Simulation summary

formula  symmetry  case  functional  remark  result
diamond-cubic Ge  Fd-3m  C–vacancy pair (C_Ge–V_Ge), at the measured lattice, charge -2, spin 1, about Cs symmetry, nucleus: Ge with 4 Ge at 2.46 to 2.51 Å, 4.92 Å from the atom with the most spin, mean of 2 alike  PBEsol on HSE06 geometries  the isotropic part lacks core polarization  a_iso(⁷³Ge) -3.46 MHz; ⁷³Ge axial hyperfine parameter b (defined by A∥ = a + 2b) -0.51 MHz
a single W adatom on Cu(100) with Ga in a quarter of its top layer  -  -  r2SCAN+rVV10  the adatom is metastable, as it's lower once it enters or rearranges the surface; functionals disagree on its spin; the added element's arrangement is assumed  adatom–Cu bond length (shortest) at the most stable site 2.50 Å; adsorption height at the most stable site, measured from the clean surface's topmost atom 1.66 Å; Bader charge at the most stable site 0.21 e; absolute Hirshfeld spin moment of the adatom at its most stable site 3.18 μ_B